Calculated properties

(11-20)-oriented hexagonal SrAuAg surface [No. 187], slab thickness = 7.1 Å by PBEsol (remark: doubtful) => work function 3.5 eV
FeSi [Pm-3m], (110) surface, 9.7 Å film by PBEsol => work function 5.0 eV
Sr3PdSn3Bi2, (10-10)-oriented film, ca. 14 Å thick, in the ordered crystal's own setting by PBEsol => work function 3.0 eV
(110)-oriented monoclinic Nb2O3 surface [No. 15], slab thickness = 8.8 Å by HSE06 => work function 4.2 eV